Calculated properties

interstitial H in amorphous In-Ga-Zn-O with an In:Ga:Zn atomic ratio of 1:3:6, mean value over samples by HSE06 (relaxed in HSE06) (remark: a learned potential made the glass; not checked against measurements; the RPA puts such levels lower in energy) => charge transition level ε(+1/-1) below the CBM using the lowest-energy site of each charge state (-1 state restricted to the hydride) -0.48 eV
benzaldehyde adsorbed on bare W(110), molecular adsorption, coverage 0.88 nm⁻² by r²SCAN+rVV10 => surface deformation energy 0.46 eV, E_def(adsorbate) 3.02 eV, interaction energy between the distorted adsorbate and distorted surface -8.33 eV, dispersion component of the adsorption energy from the nonlocal correlation functional -0.88 eV
oxygen vacancy with incorporated hydrogen near the interface of amorphous SiO2 on amorphous InGaZnO4, model 2, 0.4 Å deep in a-SiO2, measured from interface 1 by HSE (remark: one site in one model; includes a wider rearrangement of the stack; the passivant doesn't stay bonded at the defect; an unsure charge correction; its depth differs with its charge; not checked against measurements) => passivation reaction energy at the midgap Fermi level of amorphous InGaZnO4, chemical potential set by H2 molecules (negative if exothermic) -2.58 eV
bare C54 TiSi2(001) surface, reaction Hf(NMe2)4 → C8H23HfN4* + H* (by C-H scission; Hf(NMe2)4 = tetrakis(dimethylamido)hafnium) at a full inhibitor layer of pyridine (bound by pyridine → C5H4N* + H*; 3.8 per nm²), surface cell area 1.57 nm², p = 10 Pa by transition-state theory on rev-vdW-DF2//r²SCAN+rVV10 (remark: not checked against measurements; the slab has a lower form; with estimated vibrations) => Arrhenius activation energy referenced to the adsorbed state at 250 °C 2.31 eV, lg(k/s⁻¹) for the reaction starting from the adsorbed state, 250 °C -14.2, log10 kr (reverse reaction, kr in s⁻¹) at 250 °C 3.3, log10 of the probability of reaction per gas-surface collision at 250 °C -28.6
α-AlF3(01-12) with a single AlF3 ad-unit, reaction Al(NMe2)3* → Al(NMe2)3(g) at the added Al atom (originally bonded to 5 F), periodic surface cell, 1.92 nm² in area by HSE06-D3(BJ)//r²SCAN+rVV10 (remark: not checked against measurements) => E_des(etch product) 3.85 eV
AlN (aluminum nitride), Hg dopant on an Al site, ground-state configuration in each charge state by HSE (remark: not checked against measurements) => lowest principal elastic dipole moment at charge +1 and EF = Ev (positive sign: defect expands the lattice) 8.4 eV, intermediate principal double-force moment of the defect (elastic dipole, positive = expansive), charge +1, Fermi level at the top of the valence band 15.8 eV, largest eigenvalue of the defect force-dipole tensor at charge +1, with the Fermi level at the valence band edge (positive when the defect expands the lattice) 19.1 eV
aluminum impurity at the Σ5 (210)[001] symmetric tilt boundary in fcc rhodium, substitutional at Rh site, 1.24 solute atoms/nm² by r²SCAN => shortest Al–Rh interatomic distance 2.36 Å, Al solute Bader net charge 2.07 e, GB expansion along the plane normal, referenced to the clean GB -0.02 Å
dissociative electron capture by gaseous SOI2 to give SI2 + O⁻ by PBE0-D3(BJ)//ωB97X-D3(BJ) (remark: not checked against measurements) => thermochemical onset at 0 K 2.54 eV
water interstitial (H2O or 2 OH) in a-InGaZnO4 (low density, 5.53 g cm⁻³), at a site beside a void where it rests at charge 0 as two hydroxyls, with O bonded to Zn at 1.92 Å, In at 2.13 Å, and O bonded to Zn at 1.89 Å, Zn at 1.93 Å, Fermi level at the conduction band minimum, against water vapour by DD-PBE0 (remark: a learned potential made the glass; not checked against measurements, and a related check on crystals missed; without dispersion; one site in one model) => energy required to form the defect in charge state 0 -0.86 eV
the aqueous cleavage of the Si-O bond of SiH(OH)2-OSiH3 (a cluster model of hydrogen silsesquioxane) by water, 3 further explicit waters, in pure water, associative path by ωB97M-V/SMD//B3LYP-D4 (remark: this method missed its lab check) => gas-phase electronic energy term in the Gibbs free energy barrier ΔG‡ at 25 °C 13.0 kJ/mol, continuum solvation contribution to the Gibbs energy of activation at 25 °C 8.1 kJ/mol, ΔZPE term of the free-energy barrier ΔG‡ at 25 °C 12.8 kJ/mol, thermal enthalpy contribution to ΔG‡ at 25 °C -5.0 kJ/mol, ΔG‡ − ΔH‡ at 25 °C (entropic term, −TΔS‡) 54.0 kJ/mol
gas-phase reaction Ru(CO)4(CNMe) → Ru(CO)3(CNMe) + CO, CNMe: methyl isocyanide by a collision-limit estimate on CCSD(T)//PBE0-D3(BJ) (remark: not checked against measurements) => upper-bound log10 k(p→∞) at 200 °C, with k in s⁻¹ 4.9, upper-bound log10 k(p→∞) at 300 °C, with k in s⁻¹ 7.3, upper-bound log10 k(p→∞) at 400 °C, with k in s⁻¹ 8.9
cyclopentadiene adsorbed on Ru(0001) by rev-vdW-DF2 (remark: this method missed its lab check) => adsorption energy (negative values indicate binding) -2.37 eV, formation energy relative to CH4(g) and H2(g) 3.63 eV
amorphous mixed oxide of indium, gallium and zinc in the atomic proportions 2:1:3, O atom (bonded to 2 In and 1 Ga; 3.78 Å from the defect) at interstitial H (charge +1; as a hydroxyl; nearest metals Zn at 2.5 Å, In at 2.7 Å, In at 2.7 Å, In at 2.7 Å and Zn at 2.9 Å) by r²SCAN (remark: such values missed their lab check; a learned potential made the glass; includes a lasting rearrangement of the glass) => ¹⁷O NMR quadrupolar coupling parameter C_Q 4.50 MHz, EFG asymmetry parameter η 0.41
interstitial H near the interface of SiO2 on the polar faces of 4H-SiC, 0.3 Å into the amorphous SiO2 from interface 2, the C face, (000-1), of 4H-SiC against SiO2, bonded to 1 C + 1 Si at charge +1, bonded to 1 Si at charge -1 by TASK (remark: one site in one model; shallow levels aren't counted; its depth differs with its charge) => lowest-formation-energy charge state with the Fermi level at the valence band edge of 4H-SiC 1 e, stable charge state for EF at the 4H-SiC conduction band minimum -1 e
H-terminated Si0.5Ge0.5(100)-(2×1) with one H per dimer atom, reaction Si-H* + SiH(NMe2)3 → Si-SiH(NMe2)2* + HNMe2 (ligand exchange on a hydrogen-ended surface), slab model with a 1.22 nm² lateral cell by ωB97M-V//r²SCAN+rVV10 (remark: not checked against measurements; one random arrangement of the alloy) => energy barrier measured from the adsorbed state 1.28 eV, relative energy of the transition state (zero = separated reactants) 0.57 eV, reverse barrier height with respect to the products in their adsorbed state 0.36 eV
(100) crystal plane of beta-phase ZrF4, as a surface, reaction Zr(CF3COO)4* → Zr vacancy + Zr(CF3COO)4(g) at a top Zr atom (originally bonded to 6 F), periodic surface cell, 1.54 nm² in area by HSE06-D3(BJ)//r²SCAN+rVV10 (remark: not checked against measurements; a state may be metastable) => E_des(etch product) 3.82 eV
bare (10-10) facet of hexagonal wurtzite ZnO, surface Zn atom (bonded to 3 O, and to N of the adsorbate; 0.2 Å above the adsorbate-free surface's top heavy atom) beside the adsorbed product of the step SiMe3(NMe2) → SiMe3* + NMe2*, areal coverage of 0.75 per square nanometer by PBEsol ΔSCF on r²SCAN+rVV10 geometries (remark: its lab check passed, but had no case like this; the product may have lower forms) => ΔBE(Zn 2p3/2) vs. the substrate peak 0.72 eV
gas-phase dissociative electron attachment e⁻ + BH3(py) → BH2(py)⁻ + H, py: pyridine by B2GP-PLYP-D3(BJ)//ωB97X-D3(BJ) (remark: not checked against measurements) => thermochemical onset at 0 K 2.53 eV
Si, Ta on a lattice site, μ_tot(q = 0) = 1 μB, μ_tot(q = -1) = 2 μB by HSE (remark: such values missed their lab check) => 0 K emission peak width (FWHM) for capture of a CBM electron by the 0 charge state 0.07 eV, full width at half maximum of the emission band at 0 K for hole capture at charge -1 0.07 eV
F atom elimination from TeOF4 upon gas-phase electron capture to leave the TeOF3⁻ anion by B2GP-PLYP-D3(BJ)//ωB97X-D3(BJ) (remark: not checked against measurements) => thermochemical onset at 0 K -1.63 eV
gamma-InSe, H dopant on a Se site, Wyckoff 3a site, 3-fold coordinated by In, mean neighbour distance 2.65 Å by DD-RSH-CAM => r_min(H–In), charge state q = +1 2.04 Å, hydrogen displacement from the lattice site in the +1 charge state 1.01 Å
gaseous SnOF2, name: difluorooxotin by ωB97M-V//ωB97X-D3(BJ) (remark: not checked against measurements) => IE_v 11.09 eV, adiabatic ionisation potential (AIP) 10.70 eV, vertical EA 1.77 eV, electron affinity (adiabatic) 3.11 eV
2H-WSe2 (P63/mmc, #194), Sc dopant on a W site by G₀W₀@r²SCAN + r²SCAN+rVV10 relaxation energies (remark: less sure for a partly filled d or f shell; a charge may not be stable; a doubtful quasiparticle; not converged with the cell's size; not checked against measurements) => ε(2-/3-) − Ev 1.52 eV
unsupported 2-cation-layer (001) slab cleaved from ferroelectric o-Hf0.5Zr0.5O2 (Pca21), P ∥ c, alternating Hf/Zr planes, 2 H2O(ads)/26 Å² on each face by r²SCAN on r²SCAN+rVV10 geometries (remark: not checked against measurements; includes the effect of the field from its faces' net charge; it may have no barrier to the lower form; only metastable) => surface excess energy per unit area relative to the parent crystal and gaseous H2O at 0 K, averaged over both sides -0.097 J/m^2, energy with respect to the bulk monoclinic (P21/c) phase and isolated H2O at 0 K -24.4 meV per cation
the gas-phase dissociation TiCl4(NMe3) → TiCl3(NMe3) + Cl by PBE0-D3(BJ)//ωB97X-D3(BJ) (remark: not checked against measurements) => bond strength (BDE, 0 K) 2.97 eV
interstitial H near the interface of Si3N4 on Si(001), 1.5 Å into the amorphous Si3N4 from interface 1, bonded to 1 N at charge +1, bonded to 1 Si at charge -1 by TASK (remark: one site in one model; the same calculation in HSE06 missed its lab check) => +1/-1 trap level above the silicon valence band edge 0.54 eV
bare Mo(110), reaction MoCl5 → MoCl4* + Cl* at a full inhibitor layer of trimethylamine (bound by NMe3 → C3H8N* + ½ H2; 3.3 per nm²), less one molecule per cell,, 1.54 nm² cell by r²SCAN+rVV10 (remark: not checked against measurements; from a constrained structure, not a true saddle; other bonds change too) => ΔETS (vs. separated reactants) -5.40 eV, reaction barrier from the adsorbed state 0.45 eV
Heusler Zn2AuAg by GGA-PBEsol (remark: not checked against measurements) => electron-phonon coupling parameter 0.425, transport EPC constant λtr 0.473, ωln (log-averaged phonon frequency) 7.80 meV
(-111) face of bare monoclinic HfO2, ordered monolayer of the carboxylic acid C11H5F17O2 (R-COOH → RCOO* + H*, R = 1H,1H,2H,2H-perfluorodecyl, H* on a surface anion), molecular coverage 3.44 nm⁻², 3 per periodic cell by optB88-vdW on rev-vdW-DF2 geometries (remark: this kind of calculation missed its lab check; such changes were mostly too negative) => coating-induced work function change Δφ from the vacuum level shift under flat-band conditions -0.47 eV
non-crystalline SiO2, one Ne atom, lowest-energy solute site in one amorphous cell, centred 2.82 Å from the nearest atom of the solute-free host, minimum solute–host separation r(Ne–O) = 2.84 Å by r²SCAN+rVV10 (remark: not checked against measurements; a learned potential made the glass) => incorporation energy E_inc (free-gas reference, negative means bound) -0.14 eV, zero-point energy correction to the solution energy 0.01 eV
unsupported (011) nanosheet comprising 3 cationic layers of antipolar Pbca-ZrO2, clean slab, indexed to a 10.1 × 5.3 × 5.1 Å bulk cell by r²SCAN+rVV10 (remark: this method missed its lab check; the film left that phase as it relaxed, and what it became depends on the search) => surface relaxation of the metal-layer spacing d_1,2 compared with the bulk crystal (first layer outermost, mean of both surfaces) -7.2 %
wurtzite Al0.67Sc0.33N(0001) capacitor with short-circuited W(110) electrodes, 8 cation monolayers, alloy ordered with zigzag chains of the minor cation, misfit taken up by straining the bcc W, atomically abrupt interfaces, no domain walls by r²SCAN+rVV10 (remark: not checked against measurements) => P⊥ (E = 0, mid-film structure, vs. layered hexagonal) 109.4 μC cm⁻², electric displacement D at the film center 110.9 μC cm⁻², relative change in out-of-plane lattice spacing from bulk to film center at the same in-plane lattice 0.4 %, bulk ⟨Δz⟩ (mean out-of-plane polar cation–anion offset) 0.50 Å